First-principles data

When a two-dimensional crystal of CdI2-type platinum diselenide (3-layer-thick film) is calculated with LDA (remark: doubtful), the density of states within about 0.2 eV of the Fermi level is 0.189 states/eV per atom.
We ran PW91 on the B2 nickel monoaluminide(110) surface (No. 221) (film 10.1 angstroms in thickness) and found that its density of states within about 0.2 eV of the Fermi level is 0.493 states/eV per atom.
We ran LDA on a two-dimensional crystal of V2CO2 (No. 119) (1 layer thick) and found that its density of states within about 0.2 eV of the Fermi level is 0.788 states/eV per atom, its spin polarisation near the Fermi level is 43.46 % and its largest spin moment on one atom is 0.426 μB.
When MnGaSn (No. 129) is calculated with LDA, the density of states within about 0.2 eV of the Fermi level is 0.737 states/eV per atom, the spin polarisation near the Fermi level is -63.64 % and the largest spin moment on one atom is 1.610 μB.
We ran PBE on the Ba2PdO3(100) surface (No. 71) (film 7.7 angstroms in thickness) and found that its density of states within about 0.2 eV of the Fermi level is 0.204 states/eV per atom.
We ran PBE on a (0001) film of Tc (about 9 Å thick, with Re for the outermost Tc) and found that its density of states within about 0.2 eV of the Fermi level is 0.762 states/eV per atom.
We ran PBEsol on the (0001) surface of MoRu3 (P63/mmc) (6.5 Å film) and found that its density of states within about 0.2 eV of the Fermi level is 1.061 states/eV per atom.
When TaSi3C4 (P3m1) is calculated with r²SCAN, the density of states within about 0.2 eV of the Fermi level is 0.276 states/eV per atom.